DFT results

formula	method	remark	valence offset (film less substrate) [eV]	conduction offset (film less substrate) [eV]
SrN6(001)/zinc gallium telluride (001) junction, coincidence cell 2	r2SCAN+rVV10 with HSE06 band edges	-	-2.20	1.17
bismuth dioxide (100)/molybdenum diselenide (0001) junction	r2SCAN+rVV10 with HSE06 band edges	-	-0.889	0.0192
Li2CeP2(0001)/yttrium fluorosulfide (0001) junction	r2SCAN+rVV10 with HSE06 band edges	-	1.62	-0.481
cubic zinc sulfide (100)/strontium molybdate (001) junction	r2SCAN+rVV10 with HSE06 band edges	-	2.89	1.12
cubic germanium telluride (110)/titanium nickel tin (110) junction	r2SCAN+rVV10 with HSE06 band edges	-	0.616	0.303
cobalt sulfarsenide (120)/copper gallium diselenide (101) junction	r2SCAN+rVV10 with HSE06 band edges	-	-0.223	0.198
zinc aluminum telluride (001)/tetragonal germanium dioxide (110) junction, coincidence cell 2	r2SCAN+rVV10 with HSE06 band edges	-	3.84	2.29
thorium oxytelluride (001)/cuprous oxide (110) junction	r2SCAN+rVV10 with HSE06 band edges	-	0.00384	-1.41
I4/mmm Li2CN2(101) on R-3m MgCN2(01-12)	r2SCAN+rVV10 with HSE06 band edges	-	0.275	0.167
MgSe2(110)/hafnium silicate (101) junction	r2SCAN+rVV10 with HSE06 band edges	-	3.33	-1.29
Ba4Ta2O9(0001)/copper gallium sulfide (101) junction	r2SCAN+rVV10 with HSE06 band edges	-	-0.689	2.73
magnesium ditelluride (110)/NdSF(001) junction	r2SCAN+rVV10 with HSE06 band edges	4f levels left out	1.73	1.42
P42/mnm MgF2(110) on Imma Zn2SnO4(001) [spinel (100)]	r2SCAN+rVV10 with HSE06 band edges	-	-3.27	3.54
monoclinic hafnium oxide (111)/YCuS2(100) junction	r2SCAN+rVV10 with HSE06 band edges	-	-2.52	0.497
tungsten disulfide (0001)/AgCd2GaS4(110) junction	r2SCAN+rVV10 with HSE06 band edges	-	0.934	0.212
neodymium oxyselenide (0001)/barium hexafluoronickelate(IV) (11-20) junction	r2SCAN+rVV10 with HSE06 band edges	4f levels left out	3.62	2.62
copper zinc silicon sulfide (010)/trigonal lanthanum oxide (01-11) junction	r2SCAN+rVV10 with HSE06 band edges	-	1.30	-1.28
calcium sulfide (100)/platinum diphosphide (100) junction	r2SCAN+rVV10 with HSE06 band edges	-	-0.493	1.15
R-3m Ba3Nb2O8(01-12) on Pn-3m Ag2O(110)	r2SCAN+rVV10 with HSE06 band edges	-	-1.67	3.49
tetragonal hafnium oxide (100)/magnesium titanate (10-14) junction	r2SCAN+rVV10 with HSE06 band edges	-	0.748	1.79
gadolinium aluminate (110)/titanium dioxide (101) [P42/mnm] junction	r2SCAN+rVV10 with HSE06 band edges	4f levels left out	-0.697	2.76
lanthanum borate (101)/monoclinic bismuth vanadate (010) junction	r2SCAN+rVV10 with HSE06 band edges	-	-0.128	3.47
silver chloride (111)/tin diselenide (0001) junction	r2SCAN+rVV10 with HSE06 band edges	-	0.164	1.25
gallium(III) selenide (010)/magnesium fluoride (100) junction	r2SCAN+rVV10 with HSE06 band edges	-	5.87	-1.70